Formula & Symmetry & Theory & Remark & Net magnetic moment [μB per atom] \\
\hline
ZrGeSb & I4/mmm, tetragonal & r2SCAN+rVV10 & - & 0.00 \\
Ir2GaBi2 & P-3m1, trigonal & r²SCAN & - & 0.00 \\
YAuTe2 & P-421m, tetragonal & r2SCAN+rVV10 & - & 0.00 \\
thenardite-type cadmium orthosilicate & - & r2SCAN+rVV10 & - & 0.00 \\
Zr2Al3 & Fdd2 & r²SCAN & - & 0.00 \\
RePd & P-6m2, hexagonal & r2SCAN+rVV10 & - & 0.00 \\
MgTa2Pt2Sn & P-4m2, tetragonal & r²SCAN & - & 0.00 \\
CsPO3 & Pnma & r²SCAN & - & 0.00 \\
Cs2Cu2TiSe4 & P42/mcm, tetragonal & r²SCAN & - & 0.00 \\
thallium tantalum selenide (Tl3TaSe4) & I-43m, cubic & r2SCAN+rVV10 & - & 0.00 \\
LaErAl4 & R-3m, rhombohedral & r²SCAN & 4f moments left out & 0.00 \\
ThUSb2 & P4/mmm, tetragonal & r²SCAN & - & 0.00 \\
TlAlI4 & P21/m, monoclinic & r2SCAN+rVV10 & - & 0.00 \\
marcasite FeTe2 & Pnnm & r2SCAN+rVV10 & - & 0.00 \\
BaScCu4 & P6/mmm & r²SCAN & - & 0.00 \\
LaIr2Al2 & P4/nmm, tetragonal & r²SCAN & - & 0.00 \\
PaUAs4 & Pmma, orthorhombic & r²SCAN & - & 0.00 \\
UZrB24 & R-3m, rhombohedral & r²SCAN & - & 0.00 \\
PbVO3Cl & Pnma, orthorhombic & r2SCAN+rVV10 & - & 0.00 \\
ZrTi4Te4 & I4/m & r²SCAN & - & 0.00 \\
monoclinic lithium zirconate & - & r2SCAN+rVV10 & - & 0.00 \\
KCu2Se2 & I4/mmm, tetragonal & PBE & - & 0.00 \\
K2NaAlH6 & Fm-3m & r²SCAN & - & 0.00 \\
AgCu2I3 & Imm2 & r2SCAN+rVV10 & - & 0.00 \\
RbCoO2 & I-42d, tetragonal & r²SCAN & - & 0.00 \\
rhombohedral BiI3 & R-3 & optB86b-vdW & - & 0.00 \\
CsNaBC3 & R-3m & r2SCAN+rVV10 & - & 0.00 \\
moncheite (platinum ditelluride) & - & vdW-DF-cx & - & 0.00 \\
Hf2CuAl5 & P4/mmm, tetragonal & r²SCAN & - & 0.00 \\
MgPd2In & Fm-3m, cubic & r²SCAN & - & 0.00 \\
magnesium orthosilicate (Mg2SiO4) & Fd-3m, cubic & r²SCAN & - & 0.00 \\
SrLuCuSe3 & Cmcm & r2SCAN+rVV10 & - & 0.00 \\